DFT results

According to r2SCAN meta-GGA, the (V<sub>Al</sub> + O<sub>i</sub>) complex in Al<sub>3</sub>Pd<sub>2</sub> in P-3m1 (V_Al at Wyckoff 2d) (remark: only metastable, as the same atoms are lower as a pair) has a relaxation volume V<sub>rel</sub> calculated with a supercell of 180 lattice sites of 2.7 Å3, a shortest defect–Al distance of 1.87 angstrom, a d(O–vac) of 2.11 angstrom and a Q<sub>Bader</sub>(O), defect atom of -1.68 e.
According to r2SCAN meta-GGA, the As<sub>i</sub> defect in zinc-blende gallium(III) phosphide (in the energetically most favorable arrangement on its migration route) (remark: a rival form or path lies close; not checked against measurements) has a relaxation volume for q = +1, E<sub>F</sub> at the VBM of 28.4 Å3 and a defect relaxation volume in charge state +1 at E<sub>F</sub> = E<sub>CBM</sub> of 25.4 Å3.